Calculated properties

evGW0@r2SCAN gives the Pb$_{\mathrm{In}}$ defect in tetragonal Rb$_2$KInF$_6$ (1 of 4 replaced) (remark: doubtful) a calculated largest energy gap near the Fermi level of 3.902 eV.

As measured, undoped GeS2 (amorphous) has an optical gap of 3.07 eV. DFT-HSE06 gives the Au$_{\mathrm{Ge}}$ defect in germanium disulfide (I$\bar{4}$2d, #122) (1 of 10 replaced) a calculated largest energy gap near the Fermi level of 1.353 eV, a calculated HOMO-LUMO gap of 0.350 eV, a total spin moment m$_s$ of the cell of 1 μ_B and a largest local spin magnetic moment μ$_{spin}$ of 0.123 μ_B.

optB86b-vdW gives the neutral V$_{\mathrm{Ge}}$ defect (site 4 of 8) in ordered GeS$_{0.125}$Se$_{0.375}$Te$_{0.5}$ (Pm, #6) (32-atom supercell) a calculated largest energy gap near the Fermi level of 0.523 eV and a calculated HOMO-LUMO gap of 0.000 eV.

DFT-HSE06 predicts that the Zr$_{\mathrm{Ag}}$ defect (5-fold site) in Ag$_6$SiSO$_8$ (I4$_1$/amd, #141) (1 of 12 replaced) (remark: doubtful) has a calculated largest energy gap near the Fermi level of 0.750 eV.